| Formula | Symmetry | Case | Theory | Remark | Result |
|---|---|---|---|---|---|
| K2Li3I5 | C2/m | - | r2SCAN | - | r2SCAN-calculated gap in the absence of spin-orbit effects 4.73 eV |
| Zr2RhPt9 | P4/mmm | - | r2SCAN | - | magnetic moment per atom 0.00 μ_B/atom |
| CsNi(CN)$_{2}$Br | I4/mmm | - | r2SCAN shifted to the HSE06 gap | - | static refractive index n(0) 1.80; optical dielectric constant 3.25; optical constant n at 589 nm 1.85; Δn (long-wavelength limit) 0.023; birefringence value (Δn) at λ = 589 nm 0.077; Abbe number (ν$_{d}$) 20 |
| NaTl3Cl6 | P21/c | - | r2SCAN+rVV10 | - | minimum thallium–chlorine bond distance d$_{min}$ 2.60 Å; minimum sodium–chlorine bond distance d$_{min}$ 2.73 Å |
| Mg2Pd3Sn | Cmmm | 119Sn Mössbauer spectrum | r2SCAN | - | δ(Sn) relative to CaSnO$_{3}$ or SnO$_{2}$ 1.49 mm/s; tin quadrupole splitting Δ -0.67 mm/s; electric field gradient V$_{zz}$ at Sn 8.10 ×10²¹ V/m²; quadrupole asymmetry parameter for tin 0.06 |
| V$_{2}$O$_{3}$F$_{3}$ | Cm | - | r2SCAN+U+rVV10 | - | occupation n_3d per V atom 2.8; centroid of the occupied V 3d PDOS (E$_{VBM}$ = 0) -4.25 eV; occupation n_2p per O atom 4.6; centroid of the occupied O 2p PDOS (E$_{VBM}$ = 0) -3.72 eV; occupation n_2p per F atom 5.6; centroid of the occupied F 2p PDOS (E$_{VBM}$ = 0) -4.40 eV |
| Sn$_{3}$W(PO$_{4}$)$_{6}$ | R3 | - | r2SCAN | - | energy above hull (E$_{hull}$) 5 meV atom⁻¹; crystal binding energy relative to isolated atoms 5.37 eV/atom; ρ 3.93 g/cm^3; energy of formation including the spin-orbit interaction -2.238 eV/atom |
| K$_{2}$CdZr(C$_{2}$O$_{4}$)$_{4}$·8H$_{2}$O | I$\bar{4}$ | - | r2SCAN+rVV10 shifted to the HSE06 gap | - | ordinary refractive index at 589 nm 1.61; refractive index n$_{c}$ at 589 nm 1.59 |
| V-W-Rh compound V$_{4}$WRh | C2/m | - | r2SCAN | - | reflectivity for light of wavelength 450 nm 57 %; reflectivity for light of wavelength 550 nm 62 %; reflectivity for light of wavelength 633 nm 63 %; reflectivity for light of wavelength 650 nm 64 % |
| K$_{2}$(BF$_{4}$)F$_{2}$ | Cm | - | r2SCAN | - | minimum boron–fluorine bond distance d$_{min}$ 1.39 Å; NN F–F separation 1.94 Å; minimum potassium–fluorine bond distance d$_{min}$ 2.66 Å |
| Fr$_{2}$LiCoF$_{6}$ (francium lithium cobalt fluoride) | C2/m | - | r2SCAN+U | - | occupation n_3d per Co atom 6.6; centroid of the occupied Co 3d PDOS (E$_{VBM}$ = 0) -4.37 eV; occupation n_2p per F atom 5.7; centroid of the occupied F 2p PDOS (E$_{VBM}$ = 0) -1.91 eV |
| cesium lanthanum sulfate | P2$_{1}$/c | - | HSE06 | - | calculated minimum direct band gap 7.62 eV; calculated fundamental gap including spin–orbit effects 7.53 eV |
| Hf-Mn-Pt compound Hf$_{2}$MnPt | P4/mmm | - | r2SCAN | - | color coordinate L* 77; CIELAB a* 2; CIELAB b* (+ yellow, − blue) 6; C* value in CIELAB color space 7 |
| Ba$_{2}$IrO$_{6}$ (barium iridium oxide) | P6$_{3}$mc | - | r2SCAN | - | barium 5d density of states at the Fermi energy per eV per barium atom 0.075; iridium 5d density of states at the Fermi energy per eV per iridium atom 1.14; oxygen 2p density of states at the Fermi energy per eV per oxygen atom 0.33 |
| Ni-Au-Zn compound Ni$_{5}$AuZn$_{4}$ | P4/mmm | - | r2SCAN | - | heat of formation -0.17 eV/atom |
| Hf-In-Al compound Hf$_{2}$InAl | P4/mmm | - | r2SCAN | - | real part of the dielectric constant at a wavelength of 633 nm 0.50; absorptive part ε$_{2}$ of the complex permittivity for 633 nm light 16 |
| C$_{32}$H$_{20}$N$_{4}$ | P$\bar{1}$ | - | r2SCAN + spin-orbit coupling | - | valence-band spin-splitting energy 0.00 meV; valence-band spin-splitting constant 0.00 eV Å; CB spin splitting 0.00 meV; SOC-induced spin-splitting parameter α (conduction band) 0.00 eV Å |
| Y$_{3}$Cu$_{4}$Ge$_{2}$Si$_{2}$ | Immm | - | r2SCAN | - | heat of formation -0.68 eV/atom |
| CaMg2Au4 | I4/mmm | - | r2SCAN | - | small-sphere absorption in water over the 400–700 nm range 18 μm²/μm³; small-sphere absorption in water over the 700–1350 nm range 4.8 μm²/μm³ |
| Zr$_{4}$CoN$_{2}$ (zirconium cobalt nitride) | Cmcm | - | r2SCAN | - | zirconium 4d density of states at the Fermi energy per eV per zirconium atom 0.46; cobalt 3d density of states at the Fermi energy per eV per cobalt atom 0.66; nitrogen 2p density of states at the Fermi energy per eV per nitrogen atom 0.073 |
| Ba4CePd3O12 | C2/m | - | r2SCAN | - | electron m* (∥ b) 6.8 m0; effective electron mass at 10° to the [10$\bar{1}$] direction 10 m0; effective electron mass at 6° to the [101] direction 19 m0 |
| Ba-Pd-Ag compound Ba$_{2}$Pd$_{2}$Ag | Immm | - | r2SCAN | - | resistivity–mean free path product along the worst axis 45.6 ×10⁻¹⁶ Ω m² |
| Rh2TeSCl2 | Cm | - | r2SCAN+rVV10 | - | heat of formation -0.72 eV/atom |
| MgTi$_{5}$N$_{6}$ (magnesium titanium nitride) | C2/m | - | r2SCAN | - | imaginary part of the dielectric constant due to interband transitions at 3 eV 2.9; imaginary part of the dielectric constant due to interband transitions at 5 eV 8.6 |
| MoGaGe (molybdenum gallium germanide) | P3$_{2}$12 | - | r2SCAN | - | mean atoms-in-molecules (AIM) charge on Mo 0.32 e; mean atoms-in-molecules (AIM) charge on Ga 0.06 e; mean atoms-in-molecules (AIM) charge on Ge -0.38 e |
| ZnH$_{2}$P$_{2}$O$_{7}$ | C2/c | - | r2SCAN shifted to the HSE06 gap | - | photon energy at which the direct absorption coefficient reaches 1 μm⁻¹ 7.73 eV; calculated absorption onset relative to the band gap 0.45 eV; photon energy at which the direct absorption coefficient reaches 10 μm⁻¹ 8.86 eV; direct absorption coefficient at 589 nm 0.00 per μm; theoretical maximum power conversion efficiency of a 0.5 μm thick solar cell from direct absorption 0.0 % |
| C$_{15}$H$_{12}$ClN$_{3}$O$_{4}$ | Cc | - | r2SCAN+rVV10 | - | heat of formation -0.12 eV/atom |
| Ca-Pd-Sn compound CaPd$_{4}$Sn$_{6}$ | I$\bar{4}$2m | - | r2SCAN | elastically unstable | ρ 7.86 g/cm^3 |
| KMg$_{2}$Cd$_{2}$As$_{3}$ (potassium magnesium cadmium arsenide) | R$\bar{3}$m | - | r2SCAN+rVV10 shifted to the HSE06 gap | - | ordinary refractive index at 589 nm 3.34; refractive index n$_{c}$ at 589 nm 3.28 |
| Y$_{2}$Ni$_{4}$ZnSi$_{3}$ (yttrium nickel zinc silicide) | P$\bar{4}$m2 | - | r2SCAN | - | imaginary part of the dielectric constant due to interband transitions at 3 eV 9.0; imaginary part of the dielectric constant due to interband transitions at 5 eV 7.3 |
| Li4Sm3YSe8 | R-3m | - | r2SCAN shifted to the HSE06 gap | 4f levels left out | calculated absorption onset relative to the band gap 1.03 eV; photon energy at which the direct absorption coefficient reaches 10 μm⁻¹ 3.32 eV; direct absorption coefficient at 589 nm 0.00 per μm; theoretical maximum power conversion efficiency of a 0.5 μm thick solar cell from direct absorption 2.5 % |
| Fe$_{3}$Nb(PO$_{4}$)$_{6}$ | R3 | - | r2SCAN+U | - | normalized volume derivative of the magnetic moment, (V/M)(dM/dV) 0.39; B 36.0 GPa |